Simulation summary

MnRhAs₆ [C2/m, monoclinic]
functional: DFT-r2SCAN
mean net atomic charge of Mn from Bader analysis: 0.80 e
mean net atomic charge of Rh from Bader analysis: -0.12 e
mean net atomic charge of As from Bader analysis: -0.11 e

MoRuRhIr [Pmmm, orthorhombic]
functional: DFT-r2SCAN
plasma frequency: 6.13 eV
Fermi velocity v_F (rms): 6.08 ×10⁵ m/s
figure of merit ρ_0λ: 8.76 ×10⁻¹⁶ Ω m²
min. plasma freq.: 5.93 eV
largest principal plasma frequency: 6.45 eV
ρ_0λ along the best axis: 8.12 ×10⁻¹⁶ Ω m²

BaErAgSe3 [Cmcm]
functional: r²SCAN+rVV10
elastic stiffness constant C11: 104 GPa
elastic stiffness constant C12: 37.1 GPa
elastic stiffness constant C13: 26.7 GPa
elastic stiffness constant C22: 77.6 GPa
elastic stiffness constant C23: 30.3 GPa
elastic stiffness constant C33: 103 GPa

CsCdSbS₃ [P2₁/m, monoclinic]
functional: r²SCAN+rVV10
electric field gradient V_zz at Cs: -6.41 ×10²¹ V/m²
electric field gradient asymmetry η at the cesium nucleus: 0.45
abs(C_Q) for Cs: 0.532 MHz
highest Cs NQR frequency: 0.112 MHz
electric field gradient V_zz at Cd: 4.58 ×10²¹ V/m²
electric field gradient asymmetry η at the cadmium nucleus: 0.17